Simulation summary

Task: estimate the r²SCAN result for silicon at the germanium position (SiGe) in MnP-type palladium monogermanide (12.5% Si).
Answer: lattice constant a 5.747 Å, unit cell dimension b 3.547 Å, lattice constant c 6.269 Å, average bond length at the dopant site (8 nearest neighbors) 2.614 Å and volume change per atom -1.019 %

Task: estimate the MS2 result for TeSe (#123).
Answer: electronic density of states near the Fermi level (within about 0.2 eV) 0.522 states/eV per atom and avg. Fermi velocity vF 14.77 10⁵ m/s

Q: What does WC give for the SnGe2 (11-20) surface (#156) (8.5 Å film, hydrogen-capped) (remark: doubtful: it includes the strain energy of another functional's geometry)?
A: The surface energy γ relative to the bulk crystal and gas-phase H2 is 0.271 J/m2.

Q: What does GGA-PBE give for the hexagonal close-packed rhenium (11-20) surface (8.3 Å film)?
A: The surface energy is 3.08 J/m2.

Q: What does r²SCAN give for the Cu4Al (10-11) surface (#166) (9.0 Å film)?
A: The electronic density of states near the Fermi level (within about 0.2 eV) is 0.330 states/eV per atom.

Q: What does GGA-PBE give for a neutral Se vacancy in Hg2ZnS2Se (P3m1) (24-atom cell, from the pure elements)?
A: The ΔEf is 1.26 eV.

Task: estimate the r²SCAN result for the Heusler VMn2Al (110) surface (#225) (8.1 Å film) (remark: doubtful: it includes the strain energy of another functional's geometry).
Answer: surface energy 2.07 J/m2

Task: estimate the MS2 result for a neutral tellurium vacancy defect (VTe) (3-fold site) in SnSb2Te4 (#166) (28-atom cell, from the pure elements) (remark: doubtful: it includes the strain energy of another functional's geometry).
Answer: ΔEf 1.66 eV